DFT results

cubic Laves phase HfW2, Sc_Hf defect, 1 out of 8; DFT-PBE; density of states within about 0.4 eV of the Fermi level: 0.505 states/eV per atom
tetragonal Ba4O12SbScTa2 [#123]; DFT (r2SCAN); density of states within about 0.4 eV of the Fermi level: 0.129 states/eV per atom
trigonal CHfN2Ti2 [#164], neutral V_Hf defect, 24-atom host supercell; AM05; density of states within about 0.4 eV of the Fermi level: 0.220 states/eV per atom
Ir3Pd2Ni3Si4 [Pm]; optB86b-vdW; density of states within about 0.4 eV of the Fermi level: 0.446 states/eV per atom
Li3TlTe2Se [P4/mmm]; DFT (r2SCAN); density of states within about 0.4 eV of the Fermi level: 0.305 states/eV per atom
tetragonal vanadium aluminum oxide (V2AlO4) [#141], Fe_V defect, 1 out of 8; DFT-PBE; density of states within about 0.4 eV of the Fermi level: 0.397 states/eV per atom; spin polarisation near the Fermi level: -15.64 %; net spin moment of the cell: 1.25 μB; largest spin moment on one atom: 3.254 μB
CuS [P42/mmc], Ag substituting for Cu, 1 in 16; DFT (LDA); density of states within about 0.4 eV of the Fermi level: 0.373 states/eV per atom
rhombohedral zirconium molybdenum silicide (Zr3Mo3Si2) [#155], Zn_Si defect, 12.5% Zn doping, in-plane biaxial strain of -2%, (0001) orientation (pseudocubic {111}); DFT-PBEsol; density of states within about 0.4 eV of the Fermi level: 0.981 states/eV per atom
hexagonal niobium molybdenum sulfide (NbMoS4) [#187], neutral Nb_Mo defect, 24-atom host supercell; DFT (LDA) (remark: doubtful); density of states within about 0.4 eV of the Fermi level: 0.486 states/eV per atom
cubic Li2AgIn intermetallic [#216], neutral V_Ag defect, 32-atom host supercell; DFT-PBEsol; density of states within about 0.4 eV of the Fermi level: 0.333 states/eV per atom
L12 NbRu3 [Pm-3m]; WC; density of states within about 0.4 eV of the Fermi level: 1.112 states/eV per atom
triclinic Ir3Se4Te4 [#2]; DFT-PBE; density of states within about 0.4 eV of the Fermi level: 0.341 states/eV per atom
tetragonal yttrium scandium nitride (YSc4N5) [#139]; DFT-PBEsol; density of states within about 0.4 eV of the Fermi level: 0.042 states/eV per atom
Ti2WMoSi4 [Pmm2], Hf substituting for Ti (next to 6 Si, 2 Ti and 4 W), 1 in 8; MS2; density of states within about 0.4 eV of the Fermi level: 0.409 states/eV per atom
monoclinic MoS2Te2W [#6]; r²SCAN+rVV10; density of states within about 0.4 eV of the Fermi level: 0.276 states/eV per atom
Si2GeC [P-4m2]; WC; density of states within about 0.4 eV of the Fermi level: 0.191 states/eV per atom
hexagonal NbSSe [#187], Cl_Se defect, 1 out of 8; GFN1-xTB (tight binding); density of states within about 0.4 eV of the Fermi level: 0.921 states/eV per atom
HfZrTi2Si8 [Amm2]; r²SCAN+D3(BJ)-ATM+SOC; density of states within about 0.4 eV of the Fermi level: 0.247 states/eV per atom
Al2Cu [P-3m1], neutral Cu vacancy, 27-atom cell; DFT-PBEsol; density of states within about 0.4 eV of the Fermi level: 0.275 states/eV per atom
rhombohedral Ta2MoCo9 intermetallic [#160]; DFT-PBEsol; density of states within about 0.4 eV of the Fermi level: 0.988 states/eV per atom
Ti2InN3 [P-3m1]; DFT-PBE; density of states within about 0.4 eV of the Fermi level: 0.284 states/eV per atom
TiNb2MoSi8 [C222], neutral Si vacancy (next to 1 Mo, 2 Nb, 9 Si and 2 Ti), 24-atom cell; DFT (r2SCAN); density of states within about 0.4 eV of the Fermi level: 0.358 states/eV per atom
trigonal Ge5Si2Sn [#156], neutral Ge_Si defect (site 1 of 2), 32-atom host supercell; DFT-PBEsol; density of states within about 0.4 eV of the Fermi level: 0.096 states/eV per atom
hexagonal tin germanide (SnGe3) [#186], neutral V_Ge defect (next to 1 Ge and 3 Sn), 32-atom host supercell; WC; density of states within about 0.4 eV of the Fermi level: 0.218 states/eV per atom